Calculated properties

## CH2CHCHCH2O on Rh(211)
optB88-vdW//rev-vdW-DF2 results
remark: the same calculation in rev-vdW-DF2 missed its lab check
formation energy (against CH4(g), H2O(g) and H2(g)): 2.71 eV

## Ru(C2H4)Cp(CO)2 adsorbed on Ru(10-15)
r2SCAN+rVV10//rev-vdW-DF2 results
remark: the same calculation in rev-vdW-DF2 missed its lab check; some starts fell apart, so it may be short-lived
formation energy (against Ru(s), CH4(g), H2O(g) and H2(g)): 7.47 eV

## molecule of O2 occupying an interstice of the amorphous InGaZnO4 network, site next to a void, relaxing at q = 0 to triplet O2 with no O–metal bonds, Fermi level at the CBM, referenced to gas-phase O2
DD-PBE0 results
remark: a learned potential made the glass; not checked against measurements, and a related check on crystals missed; without dispersion; one site in one model
formation energy (charge 0): 0.23 eV

## MoCp2 adsorbed on Mo(111)
RPBE//rev-vdW-DF2 results
remark: the same calculation in rev-vdW-DF2 missed its lab check
formation energy (against Mo(s), CH4(g) and H2(g)): 11.03 eV

## CFO on Ir(211)
r2SCAN+rVV10//rev-vdW-DF2 results
remark: the same calculation in rev-vdW-DF2 missed its lab check
formation energy (against H2O(g), CH4(g), HF(g) and H2(g)): 0.97 eV